Computed values

r²SCAN shifted to the HSE06 gap predicts that cubic CuPF₆ (copper(I) hexafluorophosphate) (Fm3̄m) has a refractive index n (λ → ∞) of 1.39, an ion-clamped dielectric constant of 1.95, an optical constant n at 589 nm of 1.41, an Abbe number Vd of 50, a direct absorption onset at α = 1 μm⁻¹ of 3.90 eV and a calculated blueshift of the absorption onset from the bandgap of 0.42 eV.

r²SCAN+rVV10 gives monoclinic C₃H₆N₇NaO₂ (C2/c) a me* at 4° from c of 9.1 m_e, an electron effective mass along the b axis of 12 m_e and a me* (4° from a*) of 14 m_e.

DFT-r2SCAN gives K4Mg3F10 (I4/mmm) a ΔEf of -3.50 eV atom⁻¹.

r²SCAN+rVV10 shifted to the HSE06 gap predicts that triclinic C₁₆H₁₁N₃ (P1̄) has a refractive index n (λ → ∞) of 1.86, an ion-clamped dielectric constant of 3.45, an optical constant n at 589 nm of 1.93, a zero-frequency electronic birefringence Δn(0) of 0.419, a birefringence at a wavelength of 589 nm of 0.499 and an Abbe number Vd of 15.

DFT-r2SCAN predicts that rhombohedral GaAlO₃ (R32) has an energy separation ΔE to the next valence band of 0.04 eV.

DFT-HSE06 gives orthorhombic Li₂MgHgF₈ (Cmmm) a largest absolute integrated magnetization in any Hg atomic sphere of 0.57 μ_B and a largest absolute integrated magnetization in any F atomic sphere of 0.23 μ_B.

DFT-r2SCAN gives hexagonal Zr₇Bi₂ (P6̄2m) a calculated band gap including spin-orbit coupling of 0.00 eV.

r²SCAN+rVV10 predicts that monoclinic CsCuTe₃ (C2/c) has an average Bader volume of Cs of 37.4 Å³, an average Bader volume of Cu of 18.1 Å³ and an average Bader volume of Te of 39.8 Å³.

DFT-r2SCAN gives monoclinic HfZrTiNi₃PdAs₄ (Pm) a 4p-projected local density of states at the Fermi level per eV per arsenic atom of 0.055.

DFT-r2SCAN predicts that orthorhombic Sr₂CmO₄ (Pbam) has an average Bader volume of Sr of 16.9 Å³, a mean Bader volume per curium atom of 16.1 Å³ and an average Bader volume of O of 15.7 Å³.

DFT-r2SCAN predicts that tetragonal Mo₂CuGa₅ (P4̄m2) has an average Bader volume of Mo of 16.4 Å³, an average Bader volume of Cu of 12.7 Å³ and an average Bader volume of Ga of 14.1 Å³.

DFT-r2SCAN gives hexagonal MgAgAu₆ (P6̄m2) a worst-axis ρ0λ of 10.6 ×10⁻¹⁶ Ω m².

DFT-r2SCAN predicts that orthorhombic TiRh (Cmcm) has a 3d-projected local density of states at the Fermi level per eV per titanium atom of 0.59 and a 4d-projected local density of states at the Fermi level per eV per rhodium atom of 0.26.

DFT-r2SCAN gives monoclinic Ca₃Al₂Sn₄ (C2/m) a Drude plasma frequency of 1.59 eV, a √⟨v_F²⟩ of 4.16 ×10⁵ m/s, a product of resistivity and mean free path of 88.4 ×10⁻¹⁶ Ω m², a lowest Drude plasma frequency of 0.74 eV, a maximum plasma energy ħω_p of 1.90 eV and an electrical resistivity times electron mean free path (ρ·λ) for transport along the best axis of 63.2 ×10⁻¹⁶ Ω m².

r²SCAN+rVV10 gives rhombohedral CsK₂LaCl₆ (R3) a La NQCC (absolute value) of 1.02 MHz and a max. NQR freq. (La) of 0.219 MHz.

DFT-r2SCAN predicts that monoclinic Sc₄Ni₂Ga₅ (P2/m) has a 3d-projected local density of states at the Fermi level per eV per scandium atom of 0.71, a 3d-projected local density of states at the Fermi level per eV per nickel atom of 0.27, a 4s-projected local density of states at the Fermi level per eV per gallium atom of 0.033 and a 4p-projected local density of states at the Fermi level per eV per gallium atom of 0.35.

DFT-r2SCAN predicts that monoclinic CsTl(NO₃)₂ (C2/c) has a N–O nearest-neighbor distance of 1.25 Å, a Tl–O nearest-neighbor distance of 2.84 Å and a Cs–O nearest-neighbor distance of 3.18 Å.

DFT-r2SCAN gives orthorhombic BaPd₅Ga₃ (Cmcm) a Drude plasma frequency of 3.49 eV, a √⟨v_F²⟩ of 4.50 ×10⁵ m/s, a product of resistivity and mean free path of 20.2 ×10⁻¹⁶ Ω m², a lowest Drude plasma frequency of 3.04 eV, a maximum plasma energy ħω_p of 3.75 eV and an electrical resistivity times electron mean free path (ρ·λ) for transport along the best axis of 16.2 ×10⁻¹⁶ Ω m².

DFT-r2SCAN predicts that orthorhombic W₂RhB₂ (Immm) has a density of electronic states at εF of 0.33 per eV per atom.

r²SCAN+U gives V4O5F7 (P21) an average electron effective mass of 21.00 m_e.

DFT-r2SCAN gives Au3In2Sn2 (C2/m) a n(Au 5d) per atom summed over filled states of 9.6, a mean energy of the filled gold 5d states measured from the Fermi level of -5.10 eV, a n(In 5s) per atom summed over filled states of 1.4, a mean energy of the filled indium 5s states measured from the Fermi level of -5.26 eV, a n(In 5p) per atom summed over filled states of 2.0 and a mean energy of the filled indium 5p states measured from the Fermi level of -3.16 eV.

r²SCAN+rVV10 shifted to the HSE06 gap predicts that rhombohedral MgCdPo₂ (R3m) has a calculated blueshift of the absorption onset from the bandgap of 0.07 eV, a direct absorption onset at α = 10 μm⁻¹ of 2.25 eV, an α_dir(589 nm) of 8.2 per μm and an ideal solar cell efficiency η (thickness L = 0.5 μm, direct absorption) of 27.0 %.

DFT-r2SCAN predicts that NaCdAlF6 (Pnma) has a main component Vzz of the EFG tensor at Na of 0.61 ×10²¹ V/m², a Na quadrupolar asymmetry parameter ηQ of 0.57, a Na NQCC (absolute value) of 1.53 MHz, a max. NQR freq. (Na) of 0.806 MHz, a main component Vzz of the EFG tensor at Cd of 3.55 ×10²¹ V/m² and a Cd quadrupolar asymmetry parameter ηQ of 0.93.

DFT-r2SCAN predicts that monoclinic Sc₆P₂O (P2₁/c) has a Drude plasma frequency of 1.44 eV, a √⟨v_F²⟩ of 1.34 ×10⁵ m/s, a product of resistivity and mean free path of 34.6 ×10⁻¹⁶ Ω m², a lowest Drude plasma frequency of 1.33 eV, a maximum plasma energy ħω_p of 1.53 eV and an electrical resistivity times electron mean free path (ρ·λ) for transport along the best axis of 29.9 ×10⁻¹⁶ Ω m².

DFT-r2SCAN predicts that monoclinic La₃Al₂Ge₂ (C2/m) has a n(La 5d) per atom summed over filled states of 2.1, a mean energy of the filled lanthanum 5d states measured from the Fermi level of -1.74 eV, a n(La 4f) per atom summed over filled states of 0.1, a mean energy of the filled lanthanum 4f states measured from the Fermi level of -1.28 eV, a n(Al 3p) per atom summed over filled states of 2.2 and a mean energy of the filled aluminum 3p states measured from the Fermi level of -2.37 eV.

DFT-r2SCAN predicts that Ca2MgAl (P4/mmm) has a real part of the dielectric constant at a wavelength of 633 nm of -0.56 and an Im(ε) at 633 nm of 17.

DFT-r2SCAN predicts that Ca3Co4Sn4 (I-43m) has an average Bader volume of Ca of 14.9 Å³, an average Bader volume of Co of 15.6 Å³ and an average Bader volume of Sn of 30.7 Å³.

DFT-r2SCAN gives orthorhombic FeAl₂ (Pnma) a mean Bader effective charge QB of Fe of -2.27 e and a mean Bader effective charge QB of Al of 1.14 e.

r²SCAN+rVV10 predicts that hexagonal La₃HfSb₅ (P6₃/mcm) has a shear modulus G of 37.7 GPa, an elastic modulus (E) of 94.9 GPa, a ν of 0.26, a volumetric mass density of 7.85 g/cm³, a bulk modulus B of 66.0 GPa and a universal elastic anisotropy (AU) of 0.02.

r²SCAN+rVV10 predicts that cubic Fr₂PaBr₆ (Fm3̄m) has a n(Pa 6d) per atom summed over filled states of 2.3, a n(Pa 5f) per atom summed over filled states of 1.9, an occupied Pa 5f band center relative to the valence band maximum of -1.34 eV, a n(Br 4p) per atom summed over filled states of 5.4 and an occupied Br 4p band center relative to the valence band maximum of -3.43 eV.

DFT-r2SCAN gives tetragonal VPd₉In₂ (P4/mmm) a slope of ln(magnetic moment) vs. ln(volume) of 4.82 and a bulk modulus B of 163 GPa.

r²SCAN+rVV10 shifted to the HSE06 gap predicts that monoclinic AgTeO₂F (P2₁/m) has a direct absorption onset at α = 1 μm⁻¹ of 3.85 eV, a calculated blueshift of the absorption onset from the bandgap of 0.78 eV, a direct absorption onset at α = 10 μm⁻¹ of 4.28 eV, an α_dir(589 nm) of 0.00 per μm and an ideal solar cell efficiency η (thickness L = 0.5 μm, direct absorption) of 0.8 %.